formula  space group  case  functional  remark  result
ordered CdGeAs1.5P0.5  No. 5  holes  r2SCAN+SOC  The undoped crystal's own electrons and holes change the coefficient by 10 μV/K or more up to 10¹⁸ per cm³ at 600 K and up to 10¹⁹ at 900 K, and the second set's often at heavier doping and lower temperature too. Those values hang on the gap, and on giving electrons and holes the same relaxation time. r2SCAN usually makes a gap too narrow. HSE06 gives these bands a gap of 0.83 eV  S (900 K, doping 1e+18 cm⁻³) 19 uV/K; S (900 K, doping 1e+19 cm⁻³) 390 uV/K; S (900 K, doping 1e+20 cm⁻³) 241 uV/K; S (900 K, doping 1e+21 cm⁻³) 111 uV/K
Rb2SrCr2O8  R-3m  holes  r2SCAN+SOC  -  S (900 K, doping 1e+18 cm⁻³) 841 uV/K; S (900 K, doping 1e+19 cm⁻³) 642 uV/K; S (900 K, doping 1e+20 cm⁻³) 444 uV/K; S (900 K, doping 1e+21 cm⁻³) 250 uV/K
Sr3Cu2Sc2O5S2  No. 139  holes  r2SCAN+SOC  -  S (900 K, doping 1e+18 cm⁻³) 732 uV/K; S (900 K, doping 1e+19 cm⁻³) 533 uV/K; S (900 K, doping 1e+20 cm⁻³) 335 uV/K; S (900 K, doping 1e+21 cm⁻³) 142 uV/K
Sc11Nb3O24 (scandium niobium oxide)  No. 1  electrons  HSE06+SOC  The electrons are so heavy that they may hop rather than move in bands, which the calculation assumes  S (900 K, doping 1e+18 cm⁻³) -778 uV/K; S (900 K, doping 1e+19 cm⁻³) -580 uV/K; S (900 K, doping 1e+20 cm⁻³) -381 uV/K; S (900 K, doping 1e+21 cm⁻³) -178 uV/K
YAg2ScO4 (yttrium silver scandium oxide)  No. 164  holes  r2SCAN+SOC  -  S (900 K, doping 1e+18 cm⁻³) 862 uV/K; S (900 K, doping 1e+19 cm⁻³) 664 uV/K; S (900 K, doping 1e+20 cm⁻³) 465 uV/K; S (900 K, doping 1e+21 cm⁻³) 267 uV/K
lithiotantite (LiTa3O8)  -  electrons  HSE06+SOC  -  S (900 K, doping 1e+18 cm⁻³) -784 uV/K; S (900 K, doping 1e+19 cm⁻³) -586 uV/K; S (900 K, doping 1e+20 cm⁻³) -388 uV/K; S (900 K, doping 1e+21 cm⁻³) -194 uV/K
ZrIrBi intermetallic  No. 216  electrons  HSE06+SOC  -  S (900 K, doping 1e+18 cm⁻³) -379 uV/K; S (900 K, doping 1e+19 cm⁻³) -225 uV/K; S (900 K, doping 1e+20 cm⁻³) -99 uV/K
Tl2HgGeTe4  I-42m  holes  HSE06+SOC  -  S (900 K, doping 1e+18 cm⁻³) -152 uV/K; S (900 K, doping 1e+19 cm⁻³) 29 uV/K; S (900 K, doping 1e+20 cm⁻³) 177 uV/K; S (900 K, doping 1e+21 cm⁻³) 89 uV/K